{"formula": "La₂CrO₂Br₄", "sg": "No. 11", "xc": "r2SCAN+U", "calculated E_g^dir [eV]": 1.57}
{"formula": "NbFe4Al5", "sg": "Amm2", "xc": "PBEsol", "ΔE_f [eV atom⁻¹]": -0.3}
{"formula": "Cu6TaNbS8", "sg": "F-43m", "case": "gap: HSE06, wavelength: 589, thickness: 500", "xc": "r2SCAN with independent particles and HSE06's gap, at long wavelengths", "long-wavelength refractive index (IPA)": 2.51, "Δn(ω→0) in the IPA": 0.000}
{"formula": "Cs₂NaBi", "sg": "No. 63", "xc": "PBE", "atomic volume [Å3/atom]": 52}
{"formula": "KSbF₆", "sg": "No. 68", "xc": "DD-r2SCANH with spin-orbit coupling", "energy by which the lowest direct gap exceeds the band gap with the DD-r2SCANH functional [eV]": 0.02}
{"formula": "Ti₂AgC", "sg": "No. 194", "xc": "r2SCAN", "maximum magnetic moment on an individual atom [μB]": 0.11, "μ_0M_s [T]": 0.11, "absolute value of the spin polarization at E_F [%]": 32, "energy of the lowest non-ferromagnetic order relative to the ferromagnetic state [meV per magnetic atom]": 6}
{"formula": "chabazite-type AlPO₄", "xc": "r2SCAN", "density ρ [g/cm^3]": 1.48, "decomposition energy (negative if stable) [meV atom⁻¹]": 22, "cohesive energy (E_coh) [eV atom⁻¹]": 5.90, "expt.": "AlPO4 (phase not stated): density 2.59 g/cm³ (288 to 298 K)"}
{"formula": "Fe₂WSi", "sg": "No. 225", "xc": "r2SCAN", "maximum magnetic moment on an individual atom [μB]": 1.50, "μ_0M_s [T]": 0.00, "absolute value of the spin polarization at E_F [%]": 0.0, "energy of the lowest non-ferromagnetic order relative to the ferromagnetic state [meV per magnetic atom]": -26}
{"formula": "Cs₂In₃Sb₃Te", "sg": "No. 8", "xc": "r2SCAN+rVV10", "atomic volume [Å3/atom]": 39}
{"formula": "MgPdPtAg", "sg": "No. 216", "xc": "r2SCAN", "atomic volume [Å3/atom]": 16}
{"formula": "Ag₅(HF₂)₂F₈", "sg": "No. 12", "xc": "PBEsol", "remark": "without LO-TO splitting", "highest optical phonon frequency at Γ [cm^-1]": 1625}
{"formula": "LaTiSe₃", "sg": "No. 63", "xc": "r2SCAN", "ΔE_f [eV atom⁻¹]": -1.8}
{"formula": "hexagonal LiBH₄", "xc": "r2SCAN", "ΔE_f [eV atom⁻¹]": -0.3, "expt.": "LiBH4 (Pnma): formation enthalpy -190.8 kJ/mol (298 K)"}
{"formula": "CoTcO3", "sg": "P1", "xc": "r2SCAN", "density ρ [g/cm^3]": 6.44, "decomposition energy (negative if stable) [meV atom⁻¹]": 43, "cohesive energy (E_coh) [eV atom⁻¹]": 5.34}
{"formula": "V₂MoO₆", "sg": "No. 12", "case": "transition: Curie", "xc": "PBE force theorem", "Curie–Weiss temperature from the magnetic force theorem [K]": 483}
{"formula": "MnNiCuSi", "sg": "No. 216", "xc": "r2SCAN", "maximum magnetic moment on an individual atom [μB]": 3.59, "μ_0M_s [T]": 0.98, "absolute value of the spin polarization at E_F [%]": 6, "energy of the lowest non-ferromagnetic order relative to the ferromagnetic state [meV per magnetic atom]": 77}
{"formula": "Na₄BaO₃", "sg": "No. 119", "xc": "r2SCAN", "net magnetic moment μ [μB per atom]": 0.0}
{"formula": "LiScIrSb", "sg": "No. 216", "xc": "PBE", "ΔE_f [eV atom⁻¹]": -0.8}
{"formula": "InCrSe₂", "sg": "No. 194", "xc": "r2SCAN", "maximum spin polarization of the current over all directions [%]": 0.0, "maximum altermagnetic splitting ΔE_max [eV]": 0.00, "average AM spin splitting [eV]": 0.000, "energy by which the lowest altermagnetic ordering is favored over its best non-AM competitor [meV per magnetic atom]": -9.0}
{"formula": "Gd₃Sc₂S₇", "sg": "No. 12", "xc": "r2SCAN", "density ρ [g/cm^3]": 5.03, "decomposition energy (negative if stable) [meV atom⁻¹]": 10, "cohesive energy (E_coh) [eV atom⁻¹]": 5.70, "electronic density of states at the Fermi level N(E_F) [per eV per atom]": 0.13}
{"formula": "PbSn₂IF₅", "sg": "No. 8", "xc": "HSE06", "HSE06 band gap [eV]": 3.50}
{"formula": "RbAcS₂", "sg": "No. 166", "xc": "r2SCAN+rVV10", "density ρ [g/cm^3]": 4.81, "decomposition energy (negative if stable) [meV atom⁻¹]": -126, "cohesive energy (E_coh) [eV atom⁻¹]": 4.89}
{"formula": "YAu₂Sn", "sg": "No. 225", "xc": "r2SCAN", "ΔE_f [eV atom⁻¹]": -0.7}
{"formula": "YAgSe₂", "sg": "No. 19", "xc": "HSE06", "calculated E_g^dir [eV]": 2.06}
{"formula": "CsCdAs", "sg": "No. 194", "case": "compare: structure", "xc": "PBE", "volume per atom (PBE) [Å3/atom]": 36.55, "energy of formation calculated with the PBE functional [eV atom⁻¹]": -0.409}
{"formula": "CsTl₄F₅", "sg": "No. 79", "xc": "r2SCAN+rVV10", "net magnetic moment μ [μB per atom]": 0.0}
{"formula": "MnFeO3(OH)", "sg": "Pc", "xc": "r2SCAN+rVV10", "net magnetic moment μ [μB per atom]": 0.0}
{"formula": "CaMnO₂", "sg": "No. 166", "xc": "r2SCAN", "ΔE_f [eV atom⁻¹]": -2.5}
{"formula": "hexagonal La₂O₃", "sg": "No. 164", "xc": "r2SCAN+rVV10", "shear modulus [GPa]": 46, "Young's modulus [GPa]": 122}
{"formula": "TaNbC₂", "sg": "No. 141", "xc": "r2SCAN", "density ρ [g/cm^3]": 11.06, "decomposition energy (negative if stable) [meV atom⁻¹]": 22, "cohesive energy (E_coh) [eV atom⁻¹]": 8.07, "electronic density of states at the Fermi level N(E_F) [per eV per atom]": 0.32}
{"formula": "Bi₂ThO₄Cl₂", "sg": "No. 139", "xc": "r2SCAN", "net magnetic moment μ [μB per atom]": 0.0}
{"formula": "CrV₅O₆", "sg": "No. 2", "xc": "r2SCAN+U", "net magnetic moment μ [μB per atom]": 0.0}